DFT results

RuO(tmm) adsorbed on Ru(10-15), tmm: trimethylenemethane | rev-vdW-DF2 | minimum Ru(ads)-Ru(surf) bond distance: 2.51 angstrom | d_min(C–Ru), adsorbate C to surface Ru: 2.12 angstrom | d_min(O–Ru), adsorbate O to surface Ru: 2.06 angstrom | maximum C–C bond distance in the adsorbate: 1.47 angstrom | r(Ru–C) within the adsorbate: 2.25 angstrom | r(Ru–O) within the adsorbate: 2.01 angstrom